DFT results

Calculations on ZrHfPb$_{2}$O$_{6}$ (space group P4/mmm, no. 123) (using the Pb$_{2}$HfTiO$_{6}$ cell parameters) with HSE06 yield a calculated minimum direct energy gap of 3.391 eV.